| Crystal | Symmetry | Case | Method | Remark | Electron affinity [eV] |
|---|---|---|---|---|---|
| AgAuCl4 | - | neutral Cl vacancy (2-fold site) in a sheet, 36-atom cell | r2SCAN+D3(BJ)-ATM | doubtful | 6.17 |
| Ta₂W₂MoS₁₀ | - | nanosheet | HSE06 | - | 5.59 |
| ThTlTe₂Br(0 1 0) surface | P2₁/m | film thickness 8.9 Å | PBEsol | - | 3.76 |
| NiAs-type MgTe | P63/mmc | (11-20) surface, 8.4 Å film | TASK | - | 2.34 |
| CdZn3Se2Te2 | R3m | (11-20) surface, 10.5 Å film | HISS | - | 3.54 |
| GaAlSb2 | I-42d | (110) surface, 13.0 Å film | MS0 | - | 4.00 |
| Cu₂SiS₃(1 1 0) surface | Cmc2₁ | film thickness 16.3 Å | EV93 | - | 3.35 |
| HfAsP | P4/nmm | (100) surface, 3.6 Å film | HSE06 | - | 4.50 |
| RaSr₂F₆(1 0 0) surface | I4/mmm | film thickness 6.3 Å | r2SCAN | - | 0.60 |
| NaAg₄Cl₅(1 0 0) surface | I4/mmm | film thickness 7.7 Å | r2SCAN | - | 3.90 |
| Rb₂P₂MnS₆(0 1 0) surface | P2₁/c | film thickness 12.2 Å | HSE06 | - | 1.76 |
| BaSr₂CrF₈(1 1 0) surface | P1̄ | film thickness 7.1 Å | HSE06 | - | 1.42 |